First-principles data

RaCrS2 in P4/nmm, +3% biaxial strain in the (001) plane
functional: HISS
largest atomic spin magnetic moment: 3.494 μ_B

Hf2SnV2S10 in P-3m1
functional: r²SCAN
largest atomic spin magnetic moment: 1.348 μ_B